We ran rev-vdW-DF2 on the conversion of adsorbed Hf(NH₂)Br₄ to adsorbed Hf(HBr)(NH)Br₃ on the Hf/N-terminated HfN(100) surface and found that its r(N···H) of the scissile bond in the transition structure is 2.48 Å, its Br–H distance in the transition state, forming bond is 1.45 Å, its ν‡ (magnitude of the imaginary frequency, fixed slab) is 227 cm-1, its total net Bader charge of the adsorbed species in the TS geometry is -1.11 e and its ZPE correction to the forward barrier is -0.18 eV.